DFT results

Calculations on the reaction Mo((CH3)3CN)2(CH3NCH2)(N(CH3)2)* → Mo((CH3)3CN)2(N(CH3)2)* + CH3NCH2* on Mo(111) with r2SCAN+rVV10//rev-vdW-DF2 (remark: the same calculation in rev-vdW-DF2 missed its lab check; the barrier may be too low, as DFT didn't follow the whole path) yield an activation energy from the adsorbed reactant of 0.13 eV.
Calculations on an O atom (bonded to 3 In; 3.41 Å from the defect) at an O vacancy (charge +2; the missing O was bonded to 4 In; nearest metals In at 2.1 Å, In at 2.4 Å, In at 2.6 Å, In at 2.6 Å and Zn at 3.4 Å) in amorphous In-Ga-Zn oxide (In:Ga:Zn = 10:1:1) with r²SCAN (remark: such values missed their lab check; a learned potential made the glass) yield a ¹⁷O C_Q of 6.84 MHz and a quadrupole asymmetry parameter η of 0.59.
With LC-ωPBE-D3(BJ)/SMD//B3LYP-D4, we obtain for the combined attack of H$_3$PO$_4$(aq) and H$_3$O⁺(aq) that cleaves the Si–N bond in silicon nitride modeled as the cluster Si(NH$_2$)$_3$-N(SiH$_3$)$_2$ (3 further explicit waters, etchant at 1 mol/L, its parts already together, associative path) (remark: this method missed its lab check; the change with temperature is unreliable; probably overstates the barrier, as another protonated group would leave first; ωB97M-V's Si-N barriers are far below those from measured etch rates) a log10 of the reaction rate per bond in 1/s from the Eyring equation at 80 °C with the preassociated etchant complex at 1 M of 4.9 and a log10 of the reaction rate per bond in 1/s from the Eyring equation at 160 °C with the preassociated etchant complex at 1 M of 6.2.
Calculations on the elementary step MoO$_2$Br* + * → MoO$_2$* + Br* on Mo$_3$Si(110) with Si termination with RPBE//rev-vdW-DF2 yield an activation energy from the adsorbed reactant of 0.60 eV.
Calculations on tetragonal (P42/nmc) Hf$_{0.5}$Zr$_{0.5}$O$_2$:Cd with Cd at a cation-site fraction of 3.12% and compensating V_O at an O-site fraction of 1.56% (stress-free, one quasi-random Zr16Hf15CdO63 cell) with r2SCAN+rVV10 (remark: this method missed its lab check) yield a mean static k value at fixed strain of 59.2, a lowest eigenvalue of the clamped static dielectric tensor of 19.1, an intermediate principal value of the clamped static dielectric tensor of 68.4 and a largest principal static dielectric constant at fixed strain of 90.0.
With PBE0-D3(BJ)//ωB97X-D3(BJ), we obtain for gaseous Hf(SH) (name: (sulfanyl)hafnium) (remark: not checked against measurements; the neutral has a lower form) a vertical ionisation energy (VIE) of 6.72 eV, an IP_ad of 6.63 eV, an electron affinity (vertical) of 0.66 eV and an AEA with rearrangement upon electron attachment of 2.71 eV.
With HSE06-D3//r2SCAN+rVV10, we obtain for MoCl$_5$ adsorbed on hydroxylated m-HfO$_2$(-111), 2.3 terminal + 2.3 bridging OH nm⁻² (coverage 0.76 per nm², intact) (remark: not checked against measurements; partly dissociated, with a bond stretched by over 18%; a bond of the surface opens) a ΔE$_{ads}$ (negative means binding) of -3.51 eV.
With ωB97M-V/SMD//B3LYP-D4, we obtain for Si–N bond cleavage by aqueous HF$_2$⁻ in the silicon nitride cluster model SiF$_3$-NH$_2$ (3 further explicit waters, etchant at 1 mol/L, associative path) (remark: this method missed its lab check; no saddle was found, so a constrained structure stands in for it) a first transition-state free energy referenced to the reactants at infinite separation (silicon–fluorine bond formation, 25 °C) of 30.6 kJ/mol.
With RPBE ΔSCF on r2SCAN+rVV10 geometries, we obtain for a Ru atom (in C8H10O2Ru; bonded to 6 C, and to 2 Al of the surface) of reacted tricarbonyl(2,3-dimethylbutadiene)ruthenium (split into C8H10O2Ru (on Al and Ru) and CO (on Ru)) on bare RuAl (110) substrate (coverage 1.00 per nm²) (remark: its lab check passed, but had no case like this; other products may be lower; less sure for a transition metal in a compound) a XPS chemical shift of Ru 3d5/2 from the substrate component of 1.07 eV.
Calculations on C trapped at a vacancy of Si in Ni3Si [Pm-3m] (C next to 4 Ni) with r2SCAN+rVV10 on rescaled r2SCAN geometries (remark: not checked against measurements) yield a binding energy E$_b$ between the vacancy and the C interstitial (zero-point vibrations omitted, positive if binding is favourable) of 0.95 eV and a zero-point-corrected vacancy binding energy E$_{bind}$ of interstitial C (ZPE from r2SCAN, positive when binding is favorable) of 1.00 eV.
With HSE06 on r2SCAN+rVV10 geometries, we obtain for polar orthorhombic (Pca21) ZrO2 with Ca on 3.12% of the cation sites and compensating vacancies on 1.56% of the O sites ((001) film at -3% biaxial strain, one quasi-random Zr31CaO63 cell, uniform polarization reversal through the tetragonal structure) a calculated bandgap (at the transition state) of 5.30 eV.
Calculations on the elementary step CCHCHC_ad → 2 CHC_ad on Si-terminated NbSi$_2$(10-12) with rev-vdW-DF2 (remark: not checked against measurements) yield an energy change of the surface reaction, each species adsorbed on its own of 0.02 eV.
Calculations on a sodium substitutional on yttrium in Y$_3$Al$_5$O$_{12}$ garnet with DD-RSH-CAM (remark: the host's gap may be too wide) yield a charge-state transition level (+2/0) referenced to the VBM of 1.74 eV, a charge-state transition level (+2/0) under the CBM of 6.35 eV, a charge-state transition level (0/−1) referenced to the VBM of 2.51 eV, a charge-state transition level (0/−1) under the CBM of 5.58 eV, a charge-state transition level (−1/−2) referenced to the VBM of 2.78 eV and a charge-state transition level (−1/−2) under the CBM of 5.30 eV.
With r2SCAN-D4//ωB97X-D3(BJ), we obtain for the reaction TeOF(g) + e⁻ → TeF⁺(g) + O⁻(g) + e⁻ (remark: not checked against measurements) a minimum energy thermochemically required for the reaction at 0 K of 11.76 eV.
With r2SCAN-D4//ωB97X-D3(BJ), we obtain for the gas-phase dissociative electron attachment e⁻ + IrMeF → IrF + CH3⁻ (remark: not checked against measurements; includes a large, rough spin-orbit shift; a ground state's spin is unsure) a minimum energy thermochemically required for the reaction at 0 K of 2.91 eV.
With rev-vdW-DF2, we obtain for incoming H atom adsorbed on Ru(0001) with 6.9 CH$_3$ per nm² already on the surface (1.02 nm² cell) a shortest interfacial H–Ru bond, adsorbate H to surface Ru of 1.86 Å.
Calculations on gaseous MoCl4(OtBu) (name: (tert-butoxo)tetrachloromolybdenum) with ωB97M-V//ωB97X-D3(BJ) yield a Mo 4d character of the orbital vacated on vertical ionization of 62 %, a Cl 3p character of the orbital vacated on vertical ionization of 35 % and an RMS radius of the orbital vacated by vertical ionization of 1.7 Å.
Calculations on Ge on Si's site next to a vacancy of C in 4H-SiC [P63mc] (4H polytype, charge -1, spin 1/2, on the hexagonal site of C and the hexagonal site of Si, about C1 symmetry, nucleus: C with 4 Si at 1.88 to 1.91 Å, 1.91 Å from the atom with the most spin) with r2SCAN on HSE06 geometries yield a Voronoi spin population of the atom of 0.058 electrons.
With PBE0-D3(BJ)//ωB97X-D3(BJ), we obtain for gaseous MoMe(CO)2⁺ (triplet, cation of: dicarbonyl(methyl)molybdenum) an electronic energy of the quintet relative to the triplet of 0.39 eV.
Calculations on the homogeneous gas-phase protolytic reaction between SiHCl$_3$ and HI producing SiHCl$_2$I and HCl with CCSD(T)//ωB97X-D3(BJ) yield a ΔH of reaction at 298 K of 18.2 kJ/mol.
With rev-vdW-DF2, we obtain for C$_2$H$_5$* dissociation to C$_2$H$_4$* + H* over the hexagonal MoSi$_2$(10-11) surface with Si termination (remark: not checked against measurements) an energy change of the surface reaction, each species adsorbed on its own of -0.13 eV.
With ωB97M-V//ωB97X-D3(BJ), we obtain for dissociative ionization of gas-phase MnO$_2$ by electron impact to give MnO⁺ + O + 2e⁻ (remark: not checked against measurements; unsure, as CCSD(T) disagrees; spin-contaminated) a minimum energy thermochemically required for the reaction at 0 K of 12.35 eV.
Calculations on an extra Zn atom in amorphous sp²-bonded BN (charge +2, Fermi level at mid-gap, mean over cells' lowest sites) with r2SCAN+rVV10 on r2SCAN geometries (remark: not checked against measurements; the glass is a bond-switching model; the glass settled further in some cells) yield an E$_{sol}$ (ref. bulk Zn) of 1.55 eV and a solution energy relative to an isolated Zn atom of -0.13 eV.
Calculations on the gas-phase reaction SiCl3(NEt2) → SiHCl3 + EtN=CHMe with PBE0-D3(BJ) (remark: not checked against measurements) yield an enthalpy change of the reaction at 298 K of 155.7 kJ/mol and an entropy of reaction at 298 K and 1 bar of 179 J/(mol K).
With LAK + Boltzmann transport with a constant mean free path, we obtain for B2 RuGa [#221] (r2SCAN structure) (remark: not checked against measurements) a transverse orbital magnetoresistance Δρ/ρ at Bλ = 100 T nm (averaged over three axes) of 0.35 %, a transverse orbital magnetoresistance Δρ/ρ at Bλ = 1000 T nm (averaged over three axes) of 12 %, an orbital Δρ$_∥$/ρ$_0$ averaged over three axes at Bℓ = 100 T·nm of 0.12 % and an orbital Δρ$_∥$/ρ$_0$ averaged over three axes at Bℓ = 1000 T·nm of 2.1 %.
Calculations on SiH3 adsorbed on Si-terminated Mo5Si3(110) with optB88-vdW//rev-vdW-DF2 (remark: the same calculation in rev-vdW-DF2 missed its lab check) yield a formation energy referenced to gas-phase SiH$_4$ and H$_2$ of -1.25 eV.
Calculations on tetrakis(dimethylamido)hafnium adsorbed on a full inhibitor layer of acetic acid (bound by AcOH → C2H3O2* + ½ H2; 6.8 per nm²), less one molecule per cell, on bare Co(0001) (1.47 nm² cell) with transition-state theory on rev-vdW-DF2//r2SCAN+rVV10 (remark: not checked against measurements; the inhibitors move aside, over an unknown barrier; with estimated vibrations) yield a base-10 logarithm of the rate constant for desorption of the intact molecule in s⁻¹ at 150 °C of 11.7.
With HSE06 (partly with r2SCAN force constants) + T-matrix and Boltzmann transport, we obtain for a lithium substitutional on tin in rutile SnO$_2$ (charge -3, no free-carrier scattering, 1e20 defects/cm³, averaged over directions) (remark: the same calculation in r2SCAN missed its lab check on dopants that give free carriers) a lattice thermal conductivity κ$_L$ at room temperature in the mass-only approximation for defect scattering of 40.4 W/(m·K).
Calculations on the gas-phase dissociative electron attachment e⁻ + SnCl2(NMe2)2 → SnCl2(NMe2) + NMe2⁻ with B2GP-PLYP-D3(BJ)//ωB97X-D3(BJ) (remark: not checked against measurements) yield a minimum energy thermochemically required for the reaction at 0 K of 1.71 eV.
Calculations on an O atom (neighbours Ga at 1.81 Å (which has 4 O), Ga at 1.92 Å (4 O), Ga at 1.94 Å (5 O); H at 2.26 Å; 2.26 Å from the defect) at an O vacancy holding one H (charge -1; as H on metal; the missing O was bonded to 3 Ga; nearest metals Ga at 1.3 Å, Ga at 1.8 Å, Ga at 2.5 Å, Ga at 3.0 Å and Ga at 3.1 Å) in am-Ga$_2$O$_3$ with r²SCAN (remark: such values missed their lab check; a learned potential made the glass; metals trap two of the electrons, and in HSE06 such forms are almost never as stable as charge +1; the sign means little, as η is near 1) yield a ¹⁷O C_Q of -5.01 MHz and a quadrupole asymmetry parameter η of 0.97.
With ωB97X-D3(BJ), we obtain for the gas-phase reaction Hf(CH3O)(MeCp)2(CH3) + SiH3NHSiH3 → Hf(N(SiH3)2)(MeCp)2(CH3) + CH3OH (second reactant: a molecular model of an imide bridge; surface modeled: silicon nitride) a r_Hf–N (new bond in product 1) of 2.10 Å, a Hf–N Mayer bond order in the first product (new bond) of 0.83, a q_Hf (Hirshfeld, product 1) of 0.57 e, a distance between the newly bonded H and O atoms in the second product of 0.96 Å and a Mayer bond index for the H-O bond formed in the second product of 0.98.
With GGA-PBEsol, we obtain for a silicon vacancy in Ir1 Si1 [#62] (remark: the same calculation in r2SCAN missed its lab check on diffusion in compounds; the perfect crystal would probably distort at 0 K; the crystal distorts easily, so it may depend on the cell; may not be converged with the cell's size) a defect formation energy (effective), E$_f$^eff, for the on-stoichiometry crystal at 300 °C of 2.12 eV.